Formula	Symmetry	Theory	Mass density [g/cm³]	Formation energy with respect to competing phases [meV/atom]	Cohesive energy of the solid [eV per atom]	Density of states at the Fermi level [per eV per atom]
AsCo2Te2	No. 194	r2SCAN	7.25	33	3.52	0.42
B2 YZn	-	r2SCAN	5.65	-22	3.18	0.95